DFT results

Y2Ni3Cu [P63/mmc], neutral Ni vacancy, 36-atom cell by DFT (r2SCAN) -> average outward relaxation of the first-neighbor shell around the defect 0.042 angstrom, maximum host-atom displacement Δr_max 0.085 angstrom
ordered Mg0.5Cd0.25Hg0.25Te [P3m1], Bi atom occupying a Hg lattice site (Bi_{Hg}), 1 in every 4 substituted by r²SCAN+D3(BJ) (remark: doubtful: the moment doesn't fit the electron count, so bands are partly filled on this k-mesh) -> net magnetic moment of the simulation cell (spin only) 0.778 Bohr magnetons, maximum local spin moment 0.322 Bohr magnetons
Sc2VIr5B2 [P4/mbm] by DFT (PBEsol) -> density of states within about 0.4 eV of the Fermi energy 0.546 states/eV per atom, spin polarization near the Fermi level 21.11 %, maximum local spin moment 0.551 Bohr magnetons
Ni2SeTe2 [P-1], (001) surface, 5.0 Å film by HSEsol -> calculated E_gap 0.00 eV
Ba4Co3NiGa8 [Cm] by DFT (r2SCAN) -> mean atomic volume 21.7 Å³/atom
Ag2In2GeO6 [C2/m], (010) surface, 9.5 Å film by SevenNet-0 (machine-learned potential) -> surface energy γ 0.80 J/m2
TiSnS3Se, 2D sheet by r²SCAN+rVV10 (remark: doubtful) -> electron affinity 5.57 eV
Hf2SnSSe5 [Cm], sheet, 1 layer by rVV10 -> energy of cleavage 0.36 J/m2
MgPbSn2Te4 [P2/m], Sb atom occupying a Pb lattice site (Sb_{Pb}), 1 in every 4 substituted by N12 (remark: doubtful: it includes the strain energy of another functional's geometry) -> substitutional energy 0.82 eV
Ti4AlN3 MAX phase, Ni atom occupying a Ti lattice site (Ni_{Ti}) (6-fold site), Ni doping level: 4.17% by r²SCAN+rVV10 -> calculated highest occupied to lowest unoccupied eigenvalue gap 0.000 eV
Ba3CaZn4Sn4 [C2/m] by optB88-vdW (remark: doubtful: it includes the strain energy of another functional's geometry) -> formation energy -0.56 eV per atom
NbFeP [Pnma], (010) surface, 3.6 Å film by DFT (PBEsol) -> density of states within about 0.2 eV of the Fermi energy 0.994 states/eV per atom, spin polarization near the Fermi level -29.24 %, maximum local spin moment 0.895 Bohr magnetons
YPtNi [P31m] by DFT (PBEsol) -> lattice parameter a 6.774 angstrom, c-axis lattice parameter 3.857 angstrom
Pb4S2SeTe [C2/m], (100) surface, 14.0 Å film by DFT (PBEsol) -> ionization potential 5.36 eV
BaAgO2 [Cmmm] by DFT (PBEsol) (remark: doubtful: it relaxed to a cell whose proportions differ from the given one's by over 8%) -> θD from elastic constants 350.3 K
RuRh4(10-11) [R-3m], 6.9 Å thick film by OFR2 -> E_vac − EF 4.75 eV